Simulation summary

At the PBEsol ΔSCF on r2SCAN+rVV10 geometries level, an S atom (in SH; bonded to H, and to Ti of the surface; accepting an H bond from O) of the adsorbed product of the step OH* + H2S → SH* + H2O on hydroxylated anatase TiO2(001), with 4.7 terminal OH per nm² (coverage 0.78 per nm²) (remark: not checked against measurements; the real surface's full reconstruction is left out; the product may have lower forms) shows a ΔBE(S 2p3/2) vs. gas-phase H2S (reference S bonded to 2 H) of -2.75 eV.